r2SCAN + SOC predicts that electrons as charge carriers in rhombohedral HgIn4P4S [R3m] has a Seebeck coefficient (1e+18 cm⁻³ doping, 600 K) of -272 μV K⁻¹ and a Seebeck coefficient (1e+19 cm⁻³ doping, 600 K) of -113 μV K⁻¹. HSE06 + SOC gives p-type conduction in monoclinic Sr3P14 [P21/c] a Seebeck coefficient (1e+18 cm⁻³ doping, 600 K) of 753 μV K⁻¹, a Seebeck coefficient (1e+19 cm⁻³ doping, 600 K) of 555 μV K⁻¹, a Seebeck coefficient (1e+20 cm⁻³ doping, 600 K) of 357 μV K⁻¹ and a Seebeck coefficient (1e+21 cm⁻³ doping, 600 K) of 163 μV K⁻¹. r2SCAN + SOC gives holes in K3AlO3 [C2/m] (remark: The holes are so heavy that they may hop rather than move in bands, which the calculation assumes) a Seebeck coefficient (1e+18 cm⁻³ doping, 600 K) of 845 μV K⁻¹, a Seebeck coefficient (1e+19 cm⁻³ doping, 600 K) of 647 μV K⁻¹, a Seebeck coefficient (1e+20 cm⁻³ doping, 600 K) of 449 μV K⁻¹ and a Seebeck coefficient (1e+21 cm⁻³ doping, 600 K) of 250 μV K⁻¹. HSE06 + SOC predicts that p-type conduction in hexagonal GeSb2Te4 has a Seebeck coefficient (1e+18 cm⁻³ doping, 600 K) of 193 μV K⁻¹, a Seebeck coefficient (1e+19 cm⁻³ doping, 600 K) of 281 μV K⁻¹, a Seebeck coefficient (1e+20 cm⁻³ doping, 600 K) of 173 μV K⁻¹ and a Seebeck coefficient (1e+21 cm⁻³ doping, 600 K) of 58 μV K⁻¹. HSE06 + SOC gives p-type conduction in tetragonal Ag6SiO4(SO4) [I41/amd] a Seebeck coefficient (1e+18 cm⁻³ doping, 600 K) of 606 μV K⁻¹, a Seebeck coefficient (1e+19 cm⁻³ doping, 600 K) of 409 μV K⁻¹, a Seebeck coefficient (1e+20 cm⁻³ doping, 600 K) of 218 μV K⁻¹ and a Seebeck coefficient (1e+21 cm⁻³ doping, 600 K) of 52 μV K⁻¹. r2SCAN + SOC gives holes in Sr2TeF2 [I4/mmm] a Seebeck coefficient (1e+18 cm⁻³ doping, 600 K) of 748 μV K⁻¹, a Seebeck coefficient (1e+19 cm⁻³ doping, 600 K) of 550 μV K⁻¹, a Seebeck coefficient (1e+20 cm⁻³ doping, 600 K) of 352 μV K⁻¹ and a Seebeck coefficient (1e+21 cm⁻³ doping, 600 K) of 157 μV K⁻¹. r2SCAN + SOC gives electrons as charge carriers in orthorhombic Li2CdGeO4 [Pmn21] a Seebeck coefficient (1e+18 cm⁻³ doping, 600 K) of -456 μV K⁻¹, a Seebeck coefficient (1e+19 cm⁻³ doping, 600 K) of -262 μV K⁻¹ and a Seebeck coefficient (1e+20 cm⁻³ doping, 600 K) of -99 μV K⁻¹. HSE06 + SOC predicts that electrons in Mg3AsN [P4/mbm] has a Seebeck coefficient (1e+18 cm⁻³ doping, 600 K) of -574 μV K⁻¹, a Seebeck coefficient (1e+19 cm⁻³ doping, 600 K) of -378 μV K⁻¹, a Seebeck coefficient (1e+20 cm⁻³ doping, 600 K) of -195 μV K⁻¹ and a Seebeck coefficient (1e+21 cm⁻³ doping, 600 K) of -66 μV K⁻¹.